Si(111) with singly terminated top-layer atoms (7.8 per nm² carrying F instead of Cl, any others keeping Cl), recoil ejection of F from the surface, one trajectory with 6.741 eV imparted along the outward normal to the topmost atom, F, held to the surface by 1 F-Si bond, 1.15 nm² surface cell at 0 K; r2SCAN molecular dynamics; mag. moment on the F (atomic spheres, 6.85 fs) 0.00 μB; mag. moment on the F (atomic spheres, 15.34 fs) 0.00 μB; mag. moment on the F (atomic spheres, 26.68 fs) 0.41 μB; mag. moment on the F (atomic spheres, 39.22 fs) 0.55 μB; mag. moment on the F (atomic spheres, 58.15 fs) 0.58 μB
aqueous-phase rupture of the Si–N linkage in Si(CH₂SiH₃)(OH)₂-NHSiH₃, a cluster mimicking SiCN, by HF₂⁻ in the presence of NH₄⁺, 3 extra explicit H2O, [preassociated etchant] = 1 M, associative mechanism; ωB97M-V/C-PCM//B3LYP-D4 (remark: this method missed its lab check; ωB97M-V's Si-N barriers are far below those from measured etch rates); Gibbs free energy of activation ΔG‡ at 25 °C for the greatest climb from the reactants or any previously reached minimum 68.5 kJ mol⁻¹; common logarithm of the transition-state theory (TST) rate per bond per second with 1 molar pre-associated etchant at 25 °C 0.8